DFT results

| crystal | space group | system | theory | result |
|---|---|---|---|---|
| monoclinic NdO(OH) | #11 | - | r²SCAN | average volume per atom 12.6 Å³/atom |
| rhombohedral LiSmS₂ | #166 | - | GGA-PBEsol | formation energy per atom -1.84 eV/atom |
| orthorhombic CsKO | #63 | - | r²SCAN | formation energy per atom -1.02 eV/atom |
| LaCl2 | I4/mmm | - | GGA-PBE | magnetic moment 0.00 μB per atom |
| tetragonal Mn₃PtN | #123 | - | r²SCAN | formation energy per atom -0.55 eV/atom |
| orthorhombic TiRhAs | #62 | - | r²SCAN | ρ 8.36 g/cm^3; energy above the lowest-energy combination of other phases -100 meV per atom; cohesive energy of the solid 5.29 eV/atom; DOS at EF 0.14 per eV per atom |
| orthorhombic Sc₂CoSn₆ | #65 | - | r²SCAN | ρ 7.13 g/cm^3; energy above the lowest-energy combination of other phases 28 meV per atom; cohesive energy of the solid 3.88 eV/atom; DOS at EF 0.43 per eV per atom |
| orthorhombic AgTiF₆ | #26 | - | r2SCAN+U | magnetic moment 0.00 μB per atom |
| monoclinic RbCrCl₃ | #12 | - | r²SCAN | largest local moment 3.39 μB; spontaneous magnetization 0.00 T; energy change from FM to the most stable non-FM ordering -43 meV per magnetic atom |
| rhombohedral Fe₂Co₂Zn | #166 | - | r²SCAN | energy change from FM to the most stable non-FM ordering 161 meV per magnetic atom |
| orthorhombic barium monoferrite (BaFe₂O₄) | #44 | - | r2SCAN+U | magnetic moment 0.00 μB per atom |
| tetragonal NaRuP | #129 | spin-paired calculation | r²SCAN | bulk modulus 75 GPa |